According to r2SCAN, Ga2AlN3 (No. 164) (P = 8 GPa) has an electron effective mass of 0.30 m_0.

At the PBE+D3(BJ) level, MgSiN2 (No. 156) (in the MgGeN2 lattice) shows an electron effective mass of 0.23 m_0.

According to PBE, rock-salt NaCl (Fm-3m) has an electron effective mass of 0.40 m_0.

According to GFN1-xTB (tight binding), cubic BAs has an electron effective mass of 0.35 m_0.

According to PBE, NaLaHf2O6 (No. 25) (remark: doubtful) has an electron effective mass of 0.59 m_0.

At the PBE level, Ba2PbTiO6 (Fm-3m) shows an electron effective mass of 0.37 m_0.

According to PBE+U, rutile ZnF2 (No. 136) has an electron effective mass of 0.44 m_0.

According to LAK, GeSi9 (No. 8) has an electron effective mass of 0.28 m_0.